DFT results

O vacancy in the vicinity of the a-SiO2/a-Al2O3 interface, 0.6 Å into the amorphous Al2O3 from interface 1, total charge +2, reaction: H in the O vacancy + H on a nearby anion → the vacancy + H2 by r2SCAN meta-GGA (remark: one path at one site in one model; the H2 is bound to the site; not checked against measurements) => activation energy of the forward reaction 0.94 eV, activation energy of the reverse reaction 0.15 eV, ΔE = E_final − E_initial 0.79 eV